| crystal | space group | method | absorption of a small sphere in water (400 to 700 nm) [μm²/μm³] | absorption of a small sphere in water (700 to 1350 nm) [μm²/μm³] |
|---|---|---|---|---|
| La3Al4Si4 | Immm | DFT-r2SCAN | 17 | 4.6 |
| Hf4SnC2P | P-6m2 | DFT-r2SCAN | 16 | 4.0 |
| Ti2Pt2Cu2ZnAl | P-4m2 | DFT-r2SCAN | 15 | 3.7 |
| SmRhBi | Pnma | DFT-r2SCAN | 13 | 7.2 |